Calculated properties

Task: estimate the r2SCAN meta-GGA result for Sn substituting for Sb (next to 6 Te) in a sheet of GeSb2SeTe3 (25% Sn) (remark: doubtful).
Answer: vacuum work function 4.6 eV

Experiment gives Co (fcc, Fm-3m) a work function of 5 eV.
Task: estimate the DFT-LDA result for the (111) surface of Co (Fm-3m) (6.0 Å film).
Answer: vacuum work function 5.2 eV

Task: estimate the DFT (PBEsol) result for a fluorite-type PtGa2(110) slab (4.2 Å film).
Answer: vacuum work function 4.6 eV

Task: estimate the LAK result for a Se dopant on an As site (6-fold site) in a sheet of As2Te3 (1 in 12).
Answer: vacuum work function 4.0 eV

Q: What does DFT (PBE) give for the (0001) surface of Cu3Sn (P63/mmc) (8.6 Å film)?
A: The vacuum work function is 4.4 eV.

Q: What does DFT (PBEsol) give for a Cd dopant on a Tl site in a sheet of TlGaSSe (25% Cd) (remark: doubtful)?
A: The vacuum work function is 5.6 eV.

Q: What does DFT-LDA give for a Ti4Al2CN(10-10) slab (P-3m1) (5.2 Å film)?
A: The vacuum work function is 4.2 eV.

Task: estimate the r2SCAN meta-GGA result for a PtPdGeSi(001) slab (P2_1/m) (6.1 Å film).
Answer: vacuum work function 4.6 eV